At the M06-SX level, Ta3NbCo4Si4 (No. 215) shows an energy of mixing from NbCoSi and TaCoSi in the F-43m structure of -0.164 meV/atom.